Computed values

- Cr2Pt6B (Fm-3m, cubic): DFT (r2SCAN) magnetic moment 0.82 Bohr magnetons per atom
- Mn2ZnO6 (P-31m, trigonal): vdW-DF-cx magnetic moment 0.44 Bohr magnetons per atom
- MnCoCdSi (P4mm), (110) surface, 5.8 Å film: DFT (LDA) magnetic moment 0.79 Bohr magnetons per atom
- Cr2Mn3Al (P4/mmm), (110) surface, 5.9 Å film: DFT (r2SCAN) (remark: doubtful) magnetic moment 0.57 Bohr magnetons per atom
- Cs2KMoCl6 (Fm-3m, cubic): optPBE-vdW magnetic moment 0.30 Bohr magnetons per atom
- half-Heusler HoPdBi: PBEsol+SOC magnetic moment 1.20 Bohr magnetons per atom
- Mn2Fe3Co2, film with its surfaces parallel to the (110) planes, about 11 Å thick (on the ordered crystal's own axes), with Pd for the outermost Co: hybrid DFT (HSE06) magnetic moment 2.52 Bohr magnetons per atom
- TaVPd10 (C2/m, monoclinic): DFT (r2SCAN) magnetic moment 0.16 Bohr magnetons per atom